According to DFT-PBEsol, Cr$_2$FeAl (space group F-43m, No. 216) (remark: doubtful) has a volume per atom of 11.5 Å^3/atom.
At the DFT-r2SCAN level, Hf$_3$TiPd$_2$ (space group P4mm, No. 99) shows a volume per atom of 18.5 Å^3/atom.
According to r2SCAN-L, Mg$_6$BiSbN (space group F-43m, No. 216) has a volume per atom of 19.6 Å^3/atom.
According to DFT-r2SCAN, ScHfTaO$_6$ (space group P4$_2$nm, No. 102) has a volume per atom of 12.1 Å^3/atom.
At the PET-MAD-S 1.6 (machine-learned potential) level, WMo$_2$Si$_6$ (space group Fmmm, No. 69) shows a volume per atom of 13.3 Å^3/atom.
At the PET-OMat-S (machine-learned potential) level, Fe$_4$Pd$_4$Ni$_5$ (space group I4/m, No. 87) shows a volume per atom of 12.7 Å^3/atom.
According to DFT-r2SCAN, SrPtGa$_3$ (space group I4mm, No. 107) has a volume per atom of 20.4 Å^3/atom.
According to DFT-HSE06, Hg$_2$Zn$_3$SeTe$_4$ (space group R3m, No. 160) has a volume per atom of 30.3 Å^3/atom.
At the DFT-PBEsol level, K$_2$Al$_2$As$_2$O (space group P-1, No. 2) shows a volume per atom of 22.2 Å^3/atom.
At the MACE-MPA-0 (machine-learned potential) level, ZnInGaSnN$_4$ (space group Pm, No. 6) shows a volume per atom of 13.9 Å^3/atom.
At the DFT-PBEsol level, Pd$_5$Ag$_3$ (space group Fmmm, No. 69) shows a volume per atom of 15.2 Å^3/atom.
At the DFT-r2SCAN level, Ta$_3$NbCo$_{12}$ (space group Im-3m, No. 229) shows a volume per atom of 11.7 Å^3/atom.
According to SevenNet-l3i5 (machine-learned potential), Sc$_3$HfCu$_2$ (space group P4mm, No. 99) has a volume per atom of 19.2 Å^3/atom.
According to MACE-MPA-0 (machine-learned potential), Cs$_4$AcY$_3$Te$_8$ (space group C2/m, No. 12) has a volume per atom of 41.9 Å^3/atom.
At the DFT-HSE06 level, antiperovskite Sr3SnO (space group Pm-3m) shows a volume per atom of 27.4 Å^3/atom.
According to DFT-r2SCAN, SrCuAs (space group P6$_3$/mmc, No. 194) has a volume per atom of 22.3 Å^3/atom.
At the DFT-r2SCAN level, Cd$_6$S$_5$Te (space group C2, No. 5) shows a volume per atom of 26.8 Å^3/atom.
According to PET-MAD-S 1.6 (machine-learned potential), Cs4Au4I7Br5 (space group Cmm2) has a volume per atom of 38.8 Å^3/atom.
At the DFT-r2SCAN level, WRu12 (space group Im-3) shows a volume per atom of 14.2 Å^3/atom.
According to r2SCAN+SOC, Li$_2$CuSn$_2$ (space group I4$_1$/amd, No. 141) has a volume per atom of 18.8 Å^3/atom.
At the GAM level, InAgSeSO₈ (space group #8) shows a volume per atom of 15.1 Å^3/atom.
At the DFT-PBEsol level, Ru3Ag2Cu2 (space group P-1) shows a volume per atom of 13.9 Å^3/atom.
At the DFT-r2SCAN level, PtZn$_8$ (space group I4/mmm, No. 139) shows a volume per atom of 14.0 Å^3/atom.
At the DFT-r2SCAN level, Ba$_2$MgSeO$_6$ (space group Fm-3m, No. 225) shows a volume per atom of 12.6 Å^3/atom.